Within r2SCAN+U, NiO3Sr in P6_3/mmc is found to have an average volume per atom of 11.3 Å³ per atom.